KBiTc2O6 (Pmn21)
functional: derived from the RPA on the spins' coupling (on r2SCAN+U's orbitals)
RPA energy of the ferromagnetic state relative to the most stable antiparallel order: 314 meV per magnetic atom

(H3O)Fe2O(AsF6)4F (Pmc21)
functional: derived from the RPA on the spins' coupling (on r2SCAN+U's orbitals)
RPA energy of the ferromagnetic state relative to the most stable antiparallel order: 202 meV per magnetic atom

MnO (R-3m)
functional: derived from the RPA on the spins' coupling (on r2SCAN+U's orbitals)
RPA energy of the ferromagnetic state relative to the most stable antiparallel order: 89 meV per magnetic atom

La2NiMnO6 (P-62c)
functional: derived from the RPA on the spins' coupling (on r2SCAN+U's orbitals)
RPA energy of the ferromagnetic state relative to the most stable antiparallel order: 44 meV per magnetic atom

CsNiO2 (I-42d)
functional: derived from the RPA on the spins' coupling (on r2SCAN+U's orbitals)
RPA energy of the ferromagnetic state relative to the most stable antiparallel order: 290 meV per magnetic atom

FeCN3H6S2 (C2/m)
functional: derived from the RPA on the spins' coupling (on r2SCAN+U's orbitals)
RPA energy of the ferromagnetic state relative to the most stable antiparallel order: 571 meV per magnetic atom

LiAlMo4O8 (F-43m)
functional: derived from the RPA on the spins' coupling (on r2SCAN+U's orbitals)
RPA energy of the ferromagnetic state relative to the most stable antiparallel order: 467 meV per magnetic atom

Sr2CoO3Br (P21/m)
functional: derived from the RPA on the spins' coupling (on r2SCAN+U's orbitals)
RPA energy of the ferromagnetic state relative to the most stable antiparallel order: 210 meV per magnetic atom

ScMoO4 (Pbcn)
functional: derived from the RPA on the spins' coupling (on r2SCAN+U's orbitals)
remark: too small to rank the orders
RPA energy of the ferromagnetic state relative to the most stable antiparallel order: 1 meV per magnetic atom

La4Cr4O11 (Pm)
functional: derived from the RPA on the spins' coupling (on r2SCAN+U's orbitals)
RPA energy of the ferromagnetic state relative to the most stable antiparallel order: 268 meV per magnetic atom

MgMo2O4 (Fd-3m)
functional: derived from the RPA on the spins' coupling (on r2SCAN+U's orbitals)
RPA energy of the ferromagnetic state relative to the most stable antiparallel order: 328 meV per magnetic atom

Hf2MoO6 (P-1)
functional: derived from the RPA on the spins' coupling (on r2SCAN+U's orbitals)
RPA energy of the ferromagnetic state relative to the most stable antiparallel order: 0.0 meV per magnetic atom

CuCrF8 (Cmcm)
functional: derived from the RPA on the spins' coupling (on r2SCAN+U's orbitals)
RPA energy of the ferromagnetic state relative to the most stable antiparallel order: 25 meV per magnetic atom

Cu3Mo2O9 (P-1)
functional: derived from the RPA on the spins' coupling (on r2SCAN+U's orbitals)
RPA energy of the ferromagnetic state relative to the most stable antiparallel order: 7 meV per magnetic atom